Computed values

Task: estimate the HSE result for BaIrRh in Imma.
Answer: elastic-constant Debye temperature TD 239.0 K

Q: What does r²SCAN give for CaNiCu4 in P-6m2?
A: The ΔHf is -0.12 eV/atom.